Calculated properties

formula & symmetry & case & functional & remark & result \\
\hline
rhombohedral Al4N2PSb & R3m, rhombohedral & - & r2SCAN+rVV10 & - & formation energy -0.7 eV/atom \\
rhombohedral TiNb2Ru4Al intermetallic & R-3m, rhombohedral & +1% (0001) biaxial strain & DFT-r2SCAN & - & strain normal to the (0001) plane -0.861 % \\
orthorhombic BaCaAg4Ge2S8 & P222, orthorhombic & - & PET-OMAD-S (machine-learned potential) & - & shear modulus (Hill average) 17.08 GPa; Young's modulus (Hill average) 45.71 GPa; Poisson's ratio (Hill average) 0.338; longitudinal speed of sound in a polycrystal 3.809 km/s; transverse speed of sound in a polycrystal 1.883 km/s; elastic Debye temperature 225.3 K \\
trigonal platinum germanide Pt2Ge3 & P-3m1, trigonal & - & WC & doubtful: it includes the strain energy of another functional's geometry & formation energy -0.3 eV/atom \\
trigonal SrTlO6I & P312, trigonal & - & optB88-vdW & - & electron effective mass 0.40 m_e \\
monoclinic strontium magnesium tin antimonide Sr4Mg4SnSb3 & Pm, monoclinic & - & DFT (LDA) & - & density of states within about 0.4 eV of the Fermi level 0.436 states/eV per atom \\
triclinic C7H16F3NO3S & P-1, triclinic & - & HSE06+D3 & - & electron effective mass 1.09 m_e \\
monoclinic ordered Ga2S0.5Se2.5 & C2/m, monoclinic & - & DFT-r2SCAN & - & density of states within about 0.2 eV of the Fermi level 0.099 states/eV per atom \\
Ba2CoCuN & P4/mmm & - & BEEF-vdW & - & calculated band gap 0.0 eV \\
rhombohedral zinc aluminum tin oxide ZnAl2SnO6 & R3, rhombohedral & ordering with R3 symmetry, 100% of pairs unlike & DD-r2SCANH & - & calculated band gap 5.8 eV \\
cubic V & Im-3m, cubic & -2% (111) biaxial strain & DFT-r2SCAN & - & density of states within about 0.2 eV of the Fermi level 1.694 states/eV per atom; mean Fermi velocity 4.032 10⁵ m/s; energy relative to the unstrained cell 3.754 meV/atom; mean in-plane stress, positive in tension -2.767 GPa \\
orthorhombic ruthenium platinum nickel silicide RuPt4NiSi4 & Amm2, orthorhombic & uniaxial ε_[100] = +1%, ε_⊥ = 0 & WC & - & calculated band gap 0.0 eV \\